First-principles data

| formula | method | remark | result |
|---|---|---|---|
| amorphous Si52Na20P16B12 oxide | r²SCAN | a learned potential made the glass | dielectric constant κ (static) 4.78 |
| Si0.91Ca0.09O1.586N0.216 glass | r²SCAN+rVV10 | a learned potential made the glass | gravimetric density 2.460 g/cm^3; modulus of elasticity 82.8 GPa; average cation CN 4.12; average distance between bonded atoms 1.738 angstrom; ΔEf -2.72 eV per atom |